According to LC-ωPBE, NbVO$_{5}$ in P$\bar{1}$, triclinic (remark: doubtful: it includes the strain energy of another functional's geometry) has an alloy formation enthalpy from the C2/m parent compounds Nb$_{2}$O$_{5}$ and V$_{2}$O$_{5}$ of 42.52 meV/atom.